formula & space group & theory & ε″ (interband, 3 eV) & ε″ (interband, 5 eV) \\
\hline
C3 Cl5 Y6 & C2/m & DFT-r2SCAN & 2.9 & 4.1 \\